Simulation summary

## gas-phase ligand exchange Ni(acac)2 + SiH(CH3)3 → NiH(acac) + Si(CH3)3(OC(CH3)(CHC(CH3)(O))), acac: acetylacetonate
ωB97X-D3(BJ) results
remark: a ground state's spin is unsure
entropy of activation along the spin-triplet route from free reactants at 298 K (1 bar standard state): -195.7 J/(mol K)
ZPE(TS) − ZPE(separated reactants) for the triplet channel: 3.6 kJ/mol

## bare TiN(100), surface Ti atom (bonded to 5 N, and to C of the adsorbate; 0.1 Å below the adsorbate-free surface's top heavy atom) beside intact adsorbed CH2, coverage 0.86 per nm²
RPBE ΔSCF on r²SCAN+rVV10 geometries results
remark: its lab check passed, but had no case like this
ΔEB(Ti 2p3/2) relative to the substrate line: 0.11 eV

## cubic Y2O3 [Ia-3], Ti on Y's site, on the Y site with 6 O neighbours at a mean 2.28 Å, net spin 1 μB at charge 0 and 2 μB at charge -1
HSE06 results
remark: such values missed their lab check
energy released on relaxing charge state 0 from the equilibrium geometry of charge state -1 to its own: 1.27 eV
Huang–Rhys factor in charge state 0, starting from the geometry of charge state -1: 21
effective phonon energy ħΩ in charge state 0, along the 0/-1 configuration coordinate: 56 meV
effective phonon energy ħΩ in charge state -1, along the 0/-1 configuration coordinate: 49 meV

## reaction MoF6* → MoF5* + F* on Si-terminated tetragonal MoSi2(112) precovered with 3.2 N(CH3)2 per nm², 1.24 nm² of surface per periodic cell
rev-vdW-DF2 results
remark: this method missed its lab check on clean surfaces' barriers; any barrier to entering the layer is left out; the saddle is mainly another motion than the bond's breaking
TS energy vs. gas-phase reactant: -2.02 eV

## amorphous gallium-zinc oxide (1:2 Ga:Zn), O atom (neighbours Ga at 1.83 Å (which has 4 O), Ga at 1.84 Å (4 O), Zn at 1.97 Å (4 O)), sample 2, generated by quenching, no defect introduced, smeared by 1 eV, energy axis anchored to the peak position measured for ZnO
r²SCAN with half a core hole results
remark: not checked against measurements; a learned potential made the glass
O K-edge absorption cross section at the 1st of 3 peaks: 1.04 Mb
σ_abs at O K-edge peak 2 of 3: 1.21 Mb
σ_peak (O K-edge XAS, peak 3 of 3): 0.60 Mb

## HfO2 [Pca21, orthorhombic], Sr(Hf)–Ta(Hf) complex, charge 0, spin 1/2, about C1 symmetry, nucleus: Hf with 7 O at 2.03 to 2.27 Å, 4.0 Å from the atom with the most spin
DD-PBE0 on HSE06 geometries results
remark: this charge is never the stable one; the electron may be partly the host's own
∫(ρ↑ − ρ↓) dV over the atom's Voronoi cell: 0.008 electrons

## Mo [Im-3m], randomly placed Cr atoms on Mo sites, 6.0 per 100 lattice sites, begun with parallel moments
LDA on PBEsol geometries results
site-averaged absolute magnetic moment: 0.00 μB
max. abs. site magnetic moment: 0.00 μB

## N out-diffusion at Al-terminated Al3Ti(110), N coverage 5.7 atoms/nm² (4 per cell), most weakly bound atom moving from its most stable subsurface site (depth ≤ 2.15 Å) to its most stable surface site, the rest staying adsorbed
BEEF-vdW + harmonic transition-state theory on rescaled rev-vdW-DF2 geometries and vibrations results
remark: not checked against measurements
log₁₀(k/s⁻¹) at 200 °C: 10.2
log₁₀(k/s⁻¹) at 300 °C: 10.7
log₁₀(k/s⁻¹) at 400 °C: 11.0

## amorphous Ru46W28N26 with one Ru atom replaced by Ta, averaged over sites
r2SCAN results
remark: not checked against measurements; a learned potential made the glass; only 2 sites gave a value; sites were chosen for an easy hop of the host's atom
migration barrier into a neighboring Ru vacancy: 0.84 eV

## wurtzite GaN [P63mc], Ta on Ga's site, charge +1, spin 1/2, about Cs symmetry, nucleus: Ta with 4 N at 1.98 to 2.05 Å, part of the defect and with the most spin
HSE06 results
remark: transition-metal guests' couplings missed their lab check; much of the isotropic part may be the PAW potential's error; the PAW potential made test molecules' isotropic parts too large; the orbital term is left out, and may be large; the isotropic part lacks core polarization; in a test radical the isotropic part was over 25% off the all-electron value
isotropic hyperfine coupling constant of ¹⁸¹Ta: -312 MHz

## the aqueous cleavage of the Si-N bond of Si(CH3)3-NHSiH3 (a cluster model of SiCN) by H2F3⁻, 3 further explicit waters, etchant at 1 mol/L, direct path with no adduct
PBE0-D3(BJ)/SMD//B3LYP-D4 results
remark: this method missed its lab check
Gibbs free energy of the reactant complex relative to the separated reactants at 25 °C: 19.2 kJ/mol
ΔGTS vs. isolated reactants (Si–F formation + Si–N scission + H transfer, T = 25 °C): 61.1 kJ/mol
product-complex free energy at 25 °C, referenced to the free reactants: -2.0 kJ/mol

## bare β-Si3N4(0001), surface Si atom (bonded to 3 N, and to N of the adsorbate; 0.3 Å below the adsorbate-free surface's top heavy atom) beside reacted SiMe3(NHSiMe3) (split into C5H16NSi2 (on N and Si) and CH3 (on Si)), coverage 0.67 per nm²
r²SCAN+rVV10 results
remark: the surface is metastable, as it has a lower form; other products may be lower
d_min(Si–N): 1.63 Å
largest bond length d(Si–N): 1.79 Å
d(Si–N_ads): 1.86 Å